r2SCAN+rVV10 predicts that HfRuIrIn (F-43m) has a formation enthalpy of -0.73 eV/atom.
WC gives BaMgTe2 (barium magnesium telluride) (R-3m, #166) a hole effective mass (harmonic mean over directions) of 0.286 m_e.
HSE predicts that Al4AsSb3 (Pmm2) has a density ρ of 4.118 g/cm³, an average nearest-neighbor distance ⟨d_NN⟩ of 2.573 Å, a cell length a of 4.278 Å, a b lattice parameter of 8.563 Å, a c of 6.034 Å and a mean nearest-neighbour (NN) distance of aluminum for a coordination number of 4 of 2.620 Å.
r²SCAN gives AlPS2Se2 (P1, #1) (remark: without LO-TO splitting) a maximum zone-center phonon frequency (no LO-TO splitting) of 522 cm^-1.
GGA-PBEsol predicts that bcc Ta (-0.5% biaxial strain in the (111) plane) has a ρλ figure of merit for basal-plane transport of 4.118 10⁻¹⁶ Ω m², a c-axis resistivity–mean free path product of 4.084 10⁻¹⁶ Ω m², an E_strain of 0.726 meV per atom and an average in-plane normal stress (+ tensile, − compressive) of -1.428 GPa.
r²SCAN gives InAgCuTlCl6 (R3, #146) a static dielectric constant ε_0 of 9.0.
r²SCAN gives Cd2ScBiO6 (R3) a mean atomic volume of 13.0 A^3/atom.
GGA-PBEsol predicts that Pb4GeSe2Te3 (R3m, #160) (remark: doubtful) has a lattice thermal conductivity perpendicular to the c axis at 300 K of 0.993 W/mK.
MACE-MPA-0 (machine-learned potential) gives CuNa4KO2Se (P4/mmm, #123) a mean atomic volume of 21.9 A^3/atom.
GGA-PBEsol predicts that AlGa2BN4 (P-42m, #111) (+1.5% biaxial strain in the (001) plane, other dimensions held) has an E_strain of 6.529 meV per atom and an average in-plane normal stress (+ tensile, − compressive) of 7.293 GPa.
HSE gives ZnCu3 intermetallic (Fm-3m, #225) a mean atomic volume of 12.5 A^3/atom.
r²SCAN gives MgZrRuAg (P4mm) (on the lattice of MgZrRuRh) an average nearest-neighbor distance ⟨d_NN⟩ of 2.682 Å and a mean distance between the silver site and the 14 closest atoms of 2.979 Å.
r2SCAN-L predicts that LiRuF6 (lithium ruthenium fluoride) (P312, #149) (+1.2% biaxial strain in the (0001) plane) has a magnetic moment per atom of 0.38 μB per atom.
HSEsol gives NaInS2 (sodium indium sulfide) (R-3m, #166) (on the lattice of NaInSe2) a computed electronic band gap of 2.29 eV. In the lab, unstrained NaInS2 (R-3m) shows a band gap of 2.3 eV.
GGA-PBEsol gives In5As3S3 (Pmm2) (remark: doubtful: the gap is so narrow that the bands may be inverted) an electron band mass of 0.06 m_e.
GGA-PBEsol predicts that Cu10CoNi intermetallic (I4/mmm, #139) (on the lattice of Ir10CoNi) has a lowest zone-centre optic mode frequency (negative when imaginary) of 65.30 cm^-1.